Simulation summary

Crystal, Symmetry, System, Functional, Remark, Result
BaGa2SeSTe2, "Ama2, no. 40", -, PBEsol, -, volume 30.8 Å³ per atom
InGa2BSb4, "Pm, no. 6", ε_biax = +2% in the (001) plane, PBEsol, -, strain energy per atom 7.206 meV per atom; avg. in-plane stress (+ = tension) 2.076 GPa
ordered Mg0.5Hg0.5S, "Pmc2_1, no. 26", -, PET-OMAD-S (machine-learned potential), -, K_0 57 GPa
Mg4PdAu3Al2, "C2, no. 5", -, LAK, doubtful: it includes the strain energy of another functional's geometry, heat of formation -0.43 eV/atom